Calculated properties

Q: What does r2SCAN give for a neutral Ni-on-Zr antisite in Zr4NiGa in I422 (24-atom cell)?
A: The average outward relaxation of the first-neighbor shell around the defect is -0.038 Å and the greatest distance moved by any host atom is 0.305 Å.

Q: What does r2SCAN give for a neutral Se-on-Hg antisite (site 3 of 3) in Hg6CdSeTe6 in Imm2 (28-atom host supercell)?
A: The average outward relaxation of the first-neighbor shell around the defect is 0.023 Å and the greatest distance moved by any host atom is 0.690 Å.

Task: estimate the r2SCAN result for a neutral Se vacancy defect (5-fold site) in potassium selenide (K2Se5) in C2/m (28-atom host supercell).
Answer: average outward relaxation of the first-neighbor shell around the defect -0.138 Å and greatest distance moved by any host atom 0.578 Å

Task: estimate the r2SCAN result for a neutral Ge vacancy defect (site 2 of 2) in La8Ge5Te in I-4 (28-atom host supercell).
Answer: average outward relaxation of the first-neighbor shell around the defect 0.077 Å and greatest distance moved by any host atom 0.139 Å

Q: What does r2SCAN give for a neutral Hf-on-Zr antisite in ordered Hf0.5Zr0.5Au in P4mm (32-atom host supercell)?
A: The average outward relaxation of the first-neighbor shell around the defect is -0.008 Å and the greatest distance moved by any host atom is 0.014 Å.

Q: What does r2SCAN give for a neutral S vacancy defect (site 3 of 3) in HgCd5S3Se3 in P3m1 (36-atom host supercell)?
A: The average outward relaxation of the first-neighbor shell around the defect is -0.357 Å and the greatest distance moved by any host atom is 0.837 Å.

Q: What does r2SCAN give for a neutral Ca vacancy defect in CaLaRh2 intermetallic in P4/mmm (32-atom host supercell)?
A: The average outward relaxation of the first-neighbor shell around the defect is -0.070 Å and the greatest distance moved by any host atom is 0.366 Å.

Task: estimate the r2SCAN result for a neutral Ge-on-Sn antisite in Sn2SiGeO8 in C2 (24-atom cell).
Answer: average outward relaxation of the first-neighbor shell around the defect -0.197 Å and greatest distance moved by any host atom 0.219 Å

Task: estimate the r2SCAN result for a neutral Te vacancy (site 4 of 6) in BeCd3Zn2Te6 in P1 (24-atom cell).
Answer: average outward relaxation of the first-neighbor shell around the defect -0.108 Å and greatest distance moved by any host atom 0.837 Å

Q: What does r2SCAN+D3(BJ) give for a neutral H vacancy defect (site 1 of 2) in Y2H2BrI3 in P3m1 (32-atom host supercell)?
A: The average outward relaxation of the first-neighbor shell around the defect is 0.063 Å and the greatest distance moved by any host atom is 0.064 Å.

Task: estimate the PBEsol result for a neutral Mg vacancy in MgZrCo2 in Fm-3m (32-atom cell).
Answer: average outward relaxation of the first-neighbor shell around the defect -0.014 Å and greatest distance moved by any host atom 0.054 Å

Q: What does r2SCAN give for a neutral Si vacancy defect (site 8 of 9) in Sn4GeSi9 in Cm (42-atom host supercell) (remark: doubtful: a label or description may not fit the structure that was computed)?
A: The average outward relaxation of the first-neighbor shell around the defect is -0.583 Å and the greatest distance moved by any host atom is 2.136 Å.

Task: estimate the r2SCAN result for a neutral Al vacancy defect (site 2 of 4) in ordered Ga0.125Al0.875As in Amm2 (64-atom host supercell).
Answer: average outward relaxation of the first-neighbor shell around the defect -0.054 Å and greatest distance moved by any host atom 0.059 Å

Task: estimate the r2SCAN result for a neutral Ni-on-Ga antisite in CaNi2Ga intermetallic in P63/mmc (32-atom host supercell).
Answer: average outward relaxation of the first-neighbor shell around the defect -0.029 Å and greatest distance moved by any host atom 0.060 Å

Q: What does r2SCAN+rVV10 give for a neutral Se vacancy defect (site 4 of 7) in W3NbSe7Te in P3m1 (48-atom host supercell)?
A: The average outward relaxation of the first-neighbor shell around the defect is 0.190 Å and the greatest distance moved by any host atom is 0.315 Å.

Task: estimate the r2SCAN result for a neutral Al vacancy defect (next to 3 As and 1 Sb) in Al6As5Sb in C222 (24-atom host supercell).
Answer: average outward relaxation of the first-neighbor shell around the defect -0.104 Å and greatest distance moved by any host atom 0.439 Å